[r2SCAN on r2SCAN+rVV10 geometries] c-ZrO2 (110) slab in vacuum (Fm-3m, 8 cation layers), with 3 H2O taken up on each face per 36 Å² cell (remark: not checked against measurements; the film left that phase as it relaxed, and what it became depends on the search): slab energy in excess of the bulk crystal and free H2O at 0 K, divided by the total area of both surfaces = -0.663 J m⁻², energy with respect to the bulk monoclinic (P21/c) phase and isolated H2O at 0 K = -21.0 meV per cation
[DFT (PBEsol)] cubic Co (cobalt) (space group Fm-3m, #225), indium as a solute on the (111) face, unreconstructed, with the B step (close-packed, with a triangular microfacet), on the vicinal (332) surface with terraces 11.3 Å wide, one In per 7.3 Å of step, with In attached to the step as an adatom: magnetic moment on the In atom = 0.1 μ_B